DFT results

copper zinc silicon sulfide (Cu2ZnSiS4) in Pc, monoclinic
functional: DFT-r2SCAN
Zn-site Vzz: -1.15 ×10²¹ V/m²
EFG asymmetry (Zn): 0.93
Zn NQCC (absolute value): 3.38 MHz
maximum zinc nuclear quadrupole resonance (NQR) frequency: 0.905 MHz
Si-site Vzz: -0.178 ×10²¹ V/m²
EFG asymmetry (Si): 0.98

CsScAmSe5 in Cmcm, orthorhombic
functional: r²SCAN+rVV10
Cs-site Vzz: 5.86 ×10²¹ V/m²
EFG asymmetry (Cs): 0.31
Cs NQCC (absolute value): 0.486 MHz
maximum cesium nuclear quadrupole resonance (NQR) frequency: 0.103 MHz
Sc-site Vzz: 1.01 ×10²¹ V/m²
EFG asymmetry (Sc): 0.60